AcAgCl4 (space group C2/m) / r2SCAN+rVV10 / Ag–Cl nearest-neighbor distance 2.68 Å / Ac–Cl nearest-neighbor distance 2.99 Å
CoLa₂Si₃ (space group Fmmm, No. 69) / DFT-r2SCAN / density of states at the Fermi energy 0.44 per eV per atom
SnYLa₂ (space group P4/mmm, No. 123) / DFT-r2SCAN / Sn 5s PDOS per atom integrated over occupied states 1.3 / mean energy of the filled tin 5s states measured from the Fermi level -7.28 eV / Sn 5p PDOS per atom integrated over occupied states 3.0 / mean energy of the filled tin 5p states measured from the Fermi level -2.05 eV
Ir₄ZrHf₂Mg (space group R-3m, No. 166) / DFT-r2SCAN (remark: elastically unstable) / elastic modulus c11 258 GPa / elastic modulus c12 195 GPa / elastic modulus c13 133 GPa / elastic modulus c33 318 GPa / elastic modulus c44 -33.5 GPa / elastic modulus c14 -72.8 GPa